SnFeF₄ [P2₁/c, No. 14]
functional: r2SCAN+U
⟨V_Bader⟩(Fe): 10.2 Å³
⟨V_Bader⟩(Sn): 18.7 Å³
⟨V_Bader⟩(F): 13.8 Å³

CuFe3(PO4)4 [Pm]
functional: r2SCAN+U
⟨V_Bader⟩(Cu): 8.4 Å³
⟨V_Bader⟩(Fe): 7.8 Å³
⟨V_Bader⟩(P): 2.8 Å³
⟨V_Bader⟩(O): 14.2 Å³

ZnRh₂Y [P4/mmm, No. 123]
functional: r²SCAN
⟨V_Bader⟩(Y): 12.8 Å³
⟨V_Bader⟩(Rh): 19.4 Å³
⟨V_Bader⟩(Zn): 13.4 Å³

Zn₂PdMg [Pmmn, No. 59]
functional: r²SCAN
⟨V_Bader⟩(Mg): 5.5 Å³
⟨V_Bader⟩(Pd): 22.2 Å³
⟨V_Bader⟩(Zn): 16.0 Å³

Na₂SnC₄O₈ [C2/c, No. 15]
functional: r²SCAN
⟨V_Bader⟩(Na): 8.8 Å³
⟨V_Bader⟩(Sn): 23.8 Å³
⟨V_Bader⟩(C): 4.7 Å³
⟨V_Bader⟩(O): 16.0 Å³

InNi₅Ce [P6₃/mmc, No. 194]
functional: r²SCAN
⟨V_Bader⟩(Ce): 18.3 Å³
⟨V_Bader⟩(Ni): 12.9 Å³
⟨V_Bader⟩(In): 17.3 Å³

SrPuO₈Se₂ [P-1, No. 2]
functional: r2SCAN+U
⟨V_Bader⟩(Sr): 16.8 Å³
⟨V_Bader⟩(Pu): 14.4 Å³
⟨V_Bader⟩(Se): 17.5 Å³
⟨V_Bader⟩(O): 16.5 Å³

C₂₁H₁₄N₂O₃ [P2₁, No. 4]
functional: r2SCAN+rVV10
⟨V_Bader⟩(C): 10.1 Å³
⟨V_Bader⟩(H): 6.5 Å³
⟨V_Bader⟩(O): 15.9 Å³
⟨V_Bader⟩(N): 13.9 Å³

La2UO6 [Immm]
functional: r²SCAN
⟨V_Bader⟩(La): 17.6 Å³
⟨V_Bader⟩(U): 14.1 Å³
⟨V_Bader⟩(O): 13.0 Å³

GaCu₂SrF₈ [P-1, No. 2]
functional: r2SCAN+U
⟨V_Bader⟩(Sr): 17.1 Å³
⟨V_Bader⟩(Cu): 11.9 Å³
⟨V_Bader⟩(Ga): 6.5 Å³
⟨V_Bader⟩(F): 14.1 Å³

Cu₂CaK₂Br₆ [C2/m, No. 12]
functional: r2SCAN+rVV10
⟨V_Bader⟩(K): 23.6 Å³
⟨V_Bader⟩(Ca): 13.6 Å³
⟨V_Bader⟩(Cu): 16.4 Å³
⟨V_Bader⟩(Br): 40.0 Å³

NbBa₂O₃N [Cmcm, No. 63]
functional: r²SCAN
⟨V_Bader⟩(Ba): 23.8 Å³
⟨V_Bader⟩(Nb): 9.3 Å³
⟨V_Bader⟩(O): 14.7 Å³
⟨V_Bader⟩(N): 13.4 Å³

BaTeO₃ [P2₁/c, No. 14]
functional: r2SCAN+rVV10
⟨V_Bader⟩(Ba): 23.9 Å³
⟨V_Bader⟩(Te): 18.6 Å³
⟨V_Bader⟩(O): 15.5 Å³

Lu2S3 [R-3c]
functional: r²SCAN
⟨V_Bader⟩(Lu): 14.0 Å³
⟨V_Bader⟩(S): 30.1 Å³

RbNCl [P21/c]
functional: r2SCAN+rVV10
⟨V_Bader⟩(Rb): 28.6 Å³
⟨V_Bader⟩(N): 18.0 Å³
⟨V_Bader⟩(Cl): 39.9 Å³

Ni₂Ca₆Sr [Immm, No. 71]
functional: r²SCAN
⟨V_Bader⟩(Sr): 48.2 Å³
⟨V_Bader⟩(Ca): 25.6 Å³
⟨V_Bader⟩(Ni): 50.3 Å³

SnK₂Br₄ [P2₁2₁2, No. 18]
functional: r2SCAN+rVV10
⟨V_Bader⟩(K): 21.5 Å³
⟨V_Bader⟩(Sn): 24.1 Å³
⟨V_Bader⟩(Br): 41.3 Å³

V₂TiC₂ [R-3m, No. 166]
functional: r²SCAN
⟨V_Bader⟩(Ti): 7.8 Å³
⟨V_Bader⟩(V): 11.2 Å³
⟨V_Bader⟩(C): 11.4 Å³

Ca2Au7Sn2 [C2/m]
functional: r²SCAN
⟨V_Bader⟩(Ca): 13.6 Å³
⟨V_Bader⟩(Au): 23.2 Å³
⟨V_Bader⟩(Sn): 23.3 Å³

Ir₂RhCoLa₆ [R3, No. 146]
functional: r²SCAN
⟨V_Bader⟩(La): 27.7 Å³
⟨V_Bader⟩(Co): 25.8 Å³
⟨V_Bader⟩(Rh): 31.1 Å³
⟨V_Bader⟩(Ir): 33.7 Å³

LaEuH5 [I41md]
functional: r²SCAN
⟨V_Bader⟩(La): 20.8 Å³
⟨V_Bader⟩(Eu): 19.1 Å³
⟨V_Bader⟩(H): 9.4 Å³

Cd₄Cs₃F₁₂ [Im-3m, No. 229]
functional: r²SCAN
⟨V_Bader⟩(Cs): 30.4 Å³
⟨V_Bader⟩(Cd): 13.8 Å³
⟨V_Bader⟩(F): 15.0 Å³

NbLa₂N₃ [C2/c, No. 15]
functional: r²SCAN
⟨V_Bader⟩(La): 20.2 Å³
⟨V_Bader⟩(Nb): 13.6 Å³
⟨V_Bader⟩(N): 15.2 Å³

C9H6F3NOS [P21]
functional: r2SCAN+rVV10
⟨V_Bader⟩(C): 9.0 Å³
⟨V_Bader⟩(H): 5.7 Å³
⟨V_Bader⟩(O): 16.1 Å³
⟨V_Bader⟩(N): 14.8 Å³
⟨V_Bader⟩(S): 24.0 Å³
⟨V_Bader⟩(F): 15.5 Å³

AgIr₃Y₄ [R-3m, No. 166]
functional: r²SCAN
⟨V_Bader⟩(Y): 14.3 Å³
⟨V_Bader⟩(Ir): 28.3 Å³
⟨V_Bader⟩(Ag): 23.0 Å³

ordered BaAg₂Sb₀.₅As₁.₅ [P-4m2, No. 115]
functional: r²SCAN
⟨V_Bader⟩(Ba): 26.6 Å³
⟨V_Bader⟩(Ag): 21.1 Å³
⟨V_Bader⟩(Sb): 28.2 Å³
⟨V_Bader⟩(As): 25.9 Å³

UCuTlTe₃ [Cmcm, No. 63]
functional: r2SCAN+rVV10
⟨V_Bader⟩(Tl): 30.6 Å³
⟨V_Bader⟩(Cu): 16.0 Å³
⟨V_Bader⟩(U): 22.2 Å³
⟨V_Bader⟩(Te): 38.5 Å³

Zr6PdC4 [Cmcm]
functional: r²SCAN
⟨V_Bader⟩(Zr): 13.4 Å³
⟨V_Bader⟩(Pd): 26.5 Å³
⟨V_Bader⟩(C): 15.1 Å³

Os₂Lu [P6₃/mmc, No. 194]
functional: r²SCAN
⟨V_Bader⟩(Lu): 13.2 Å³
⟨V_Bader⟩(Os): 19.3 Å³

Ca2CuZn7 [P-4m2]
functional: r²SCAN
⟨V_Bader⟩(Ca): 14.3 Å³
⟨V_Bader⟩(Cu): 18.1 Å³
⟨V_Bader⟩(Zn): 19.3 Å³

In5Te3 [Cmcm]
functional: r2SCAN+rVV10
⟨V_Bader⟩(In): 25.0 Å³
⟨V_Bader⟩(Te): 37.3 Å³

GdBaO₃ [R-3c, No. 167]
functional: r²SCAN
⟨V_Bader⟩(Ba): 24.2 Å³
⟨V_Bader⟩(Gd): 13.5 Å³
⟨V_Bader⟩(O): 15.3 Å³